Calculated properties

a free-standing (101) film of 8 cation layers cut from polar orthorhombic (Pca21) HfO2, polar axis c, at +3% biaxial strain, with 1 × (OH⁻ added on the positive face and H⁺ added on the negative face) per 39 Å² cell by r²SCAN+rVV10 (remark: not checked against measurements) => distance between cation planes 7 and 8, counting from the positively polarised side 1.538 Å
polar o-phase (Pca21) ZrO2 (011) film with 8 layers of metal ions and vacuum on both sides, P ∥ c, 3 × (O → 2 F) per face, 38 Å² cell by r²SCAN+rVV10 (remark: not checked against measurements) => distance between cation planes 7 and 8, counting from the positively polarised side 1.944 Å
a free-standing (011) film of 8 cation layers cut from polar orthorhombic (Pca21) Hf0.5Zr0.5O2, polar axis c, Hf and Zr in alternate planes, with 2 H2O taken up on each face and 1 × (H⁺ taken off on the positive face and H⁺ added on the negative face) per 37 Å² cell by r²SCAN+rVV10 (remark: not checked against measurements) => distance between cation planes 7 and 8, counting from the positively polarised side 1.702 Å